- α-cristobalite SiO2(101) surface with 4.9 single silanol groups/nm², reaction O-H* + SiMe4 → O-SiMe3* + CH4 (first ligand exchange), periodic cell with a 1.63 nm² cross section: transition-state theory on r2SCAN+rVV10 (remark: this method missed its lab check on barriers) log10 of the pseudo-first-order rate constant (s⁻¹) for reaction of a free site with the gas at 1 Torr and 100 °C -18.0, log10 of the pseudo-first-order rate constant (s⁻¹) for reaction of a free site with the gas at 1 Torr and 200 °C -14.0, log10 of the pseudo-first-order rate constant (s⁻¹) for reaction of a free site with the gas at 1 Torr and 300 °C -11.3, log10 of the pseudo-first-order rate constant (s⁻¹) for reaction of a free site with the gas at 1 Torr and 400 °C -9.5, log10 surface reaction rate constant (s⁻¹, from the adsorbed state, 100 °C) -12.6, log10 surface reaction rate constant (s⁻¹, from the adsorbed state, 200 °C) -7.6